Computed values

DFT (r2SCAN) gives TaN (space group P-6m2) (WC-type structure, under a constant hydrostatic tension of 2 GPa, in tension along [2-1-10], other stresses relaxed, stress and strain counted from the hydrostatic state) a Ta-N bond length (most elongated bond of this type) under a tensile strain of 0% of 2.230 Å, a Ta-N bond length (most elongated bond of this type) under a tensile strain of 1% of 2.237 Å, a Ta-N bond length (most elongated bond of this type) under a tensile strain of 2.5% of 2.248 Å, a Ta-N bond length (most elongated bond of this type) under a tensile strain of 5% of 2.268 Å, a Ta-N bond length (most elongated bond of this type) under a tensile strain of 7.5% of 2.288 Å and a Ta-N bond length (most elongated bond of this type) under a tensile strain of 10% of 2.309 Å.